Simulation summary

Q: What does DFT-r2SCAN give for TiMoCrMn [F-43m]?
A: The logarithmic volume derivative of the magnetic moment is 5.39 and the bulk modulus is 199 GPa.

Task: estimate the DFT-r2SCAN result for Na2NHSO3 [Pccn].
Answer: energy above the convex hull 90 meV/atom, cohesion energy 3.97 eV atom⁻¹ and calculated density 2.39 g/cm^3

Q: What does DFT-r2SCAN give for SnSrBa [P-62m]?
A: The incompressibility is 26 GPa.

Task: estimate the DFT-r2SCAN result for Pt2In3 [P-3m1].
Answer: imaginary dielectric function ε_2 (interband only) at 3 eV 16 and imaginary dielectric function ε_2 (interband only) at 5 eV 6.7

Q: What does DFT-r2SCAN give for Pt2VGa [P4/mmm]?
A: The Pt 5d partial density of states at the Fermi level per eV per Pt atom is 0.23, the V 3d partial density of states at the Fermi level per eV per V atom is 0.61, the Ga 4s partial density of states at the Fermi level per eV per Ga atom is 0.014 and the Ga 4p partial density of states at the Fermi level per eV per Ga atom is 0.16.

Q: What does DFT-r2SCAN give for EuIn2 [P63/mmc]?
A: The reflectance dip wavelength is 420 nm and the reflectance at the dip is 56 %.

Task: estimate the r²SCAN+rVV10 result for VPu2K2S6 [C2/m].
Answer: centre of gravity of the occupied V 3d states with respect to the Fermi energy -1.58 eV, sulfur 3p occupation number per atom 4.6 and centre of gravity of the occupied S 3p states with respect to the Fermi energy -2.86 eV

Q: What does r²SCAN+U give for NpMgTlCl6 [P-31c]?
A: The depth of the other spin channel's band edge below the valence band maximum is 1.34 eV and the CBM offset between the two spin channels is 0.83 eV.